First-principles data

crystal & system & theory & Al-site substitutional solution enthalpy of Si [eV] & heat of solution of silicon on the aluminum sublattice at the solubility limit [eV] & volume change per Si atom substituting for Al [Å^3] \\
\hline
phi-Al$_{10}$Mn$_{3}$ & dilute Si solute & r²SCAN & -0.33 & 0.04 & -5.7 \\